Crystal	Space group	Case	Theory	Remark	Migration barrier at a hydrostatic volumetric strain of +1.5% [eV]	Migration energy at -2% biaxial strain in the (001) plane for the most favorable orientation [eV]	Activation energy for migration in the most favorable orientation, uniaxially stressed along [110] to -1% strain [eV]
zinc-blende ZnS	F-43m	La migration by the interstitial mechanism, path: the lowest for long-range travel, charge +3	r²SCAN	not checked against measurements	0.876	0.905	0.905